Computed values

| formula | symmetry | theory | electronic DOS in a window of about ±0.2 eV centered on the Fermi energy [states/eV per atom] |
|---|---|---|---|
| ordered Al0.5In0.5Ni | P63/mmc | r2SCAN | 0.424 |